cubic ScHfIrAg in F-43m, cubic | mBEEF | ΔEf -0.60 eV/atom
Cu2TlAlSe2S2 in P1 | LDA | ΔEf -0.53 eV/atom
Zr2CrZn3 in R-3m | WC (remark: doubtful: it includes the strain energy of another functional's geometry) | ΔEf -0.19 eV/atom
rhombohedral Cd7S2Se2Te3 in R3m, rhombohedral | PBEsol+D3(BJ) (remark: doubtful: it includes the strain energy of another functional's geometry) | ΔEf -0.38 eV/atom
trigonal In2B4As3N3 in P3m1, trigonal | HSE | ΔEf -0.06 eV/atom
orthorhombic LaYPdCu in Amm2, orthorhombic | MACE-MPA-0 (machine-learned potential) | ΔEf -0.53 eV/atom
Zr2V3Al in R-3m | BEEF-vdW | ΔEf -0.12 eV/atom
tetragonal HfTiLi2 in P4mm, tetragonal | HSE (remark: doubtful: it includes the strain energy of another functional's geometry) | ΔEf 0.13 eV/atom
orthorhombic Ga4AlSb5 in Imm2, orthorhombic | GGA-PBEsol | ΔEf -0.12 eV/atom
WNb5C6 in P-6m2 | GGA-PBEsol | ΔEf -0.21 eV/atom
rhombohedral Sn4MgS5 in R-3m, rhombohedral | MACE-MPA-0 (machine-learned potential) | ΔEf -0.57 eV/atom
trigonal Cd6S5Se in P3m1, trigonal | OFR2 | ΔEf -0.72 eV/atom
rhombohedral PdAgN2 in R-3m, rhombohedral | TM | ΔEf 1.01 eV/atom
monoclinic Pb6S3Se2Te in C2/m, monoclinic | SCAN (remark: doubtful: it includes the strain energy of another functional's geometry) | ΔEf -0.57 eV/atom
ZrSn2Te6 in R-3 | r²SCAN (remark: doubtful: it includes the strain energy of another functional's geometry) | ΔEf -0.38 eV/atom
rhombohedral NiMoF6 in R-3, rhombohedral | HSE | ΔEf -2.57 eV/atom
hexagonal SrNi2Zn3 in P6/mmm, hexagonal | PET-OMat-S (machine-learned potential) | ΔEf -0.25 eV/atom
orthorhombic Pb2HfOS3 in Immm, orthorhombic | MACE-MPA-0 (machine-learned potential) | ΔEf -1.30 eV/atom
trigonal HfTiSnO6 in P312, trigonal | MS1 | ΔEf -2.79 eV/atom
tetragonal CaSnS2 in P4/nmm, tetragonal, initially P21/m | GGA-PBEsol | ΔEf -1.33 eV/atom
In2Ga2S3Se in Cm | r2SCAN+rVV10 | ΔEf -0.74 eV/atom
AgCu2AsTe4 in I-42m | GGA-PBEsol | ΔEf 0.02 eV/atom
tetragonal AuIn3Sb2Te2 in P-4m2, tetragonal | optB88-vdW | ΔEf -0.11 eV/atom
tetragonal LiZnAs in P4/nmm, tetragonal | r²SCAN | ΔEf -0.56 eV/atom
CsRbV2As4 in F-43m | optB88-vdW | ΔEf -0.27 eV/atom
rhombohedral MgZn3O4 in R3m, rhombohedral | r²SCAN | ΔEf -1.93 eV/atom
tetragonal YScSe2 in P4/mmm, tetragonal | GGA-PBEsol | ΔEf -1.74 eV/atom
tetragonal V4Rh4ZnIn3 in I4mm, tetragonal | PET-MAD-S 1.6 (machine-learned potential) | ΔEf -0.35 eV/atom
tetragonal NbCu3 in I4/mmm, tetragonal | MS-B86bl (remark: doubtful: it includes the strain energy of another functional's geometry) | ΔEf 0.07 eV/atom
cubic Cu2As in Fm-3m, cubic | AM05 | ΔEf 0.07 eV/atom
tetragonal VMnAl in I4mm, tetragonal | optB88-vdW | ΔEf -0.32 eV/atom
rhombohedral RbNa2BiBr6 in R3, rhombohedral | r2SCAN+D3(BJ)-ATM | ΔEf -1.62 eV/atom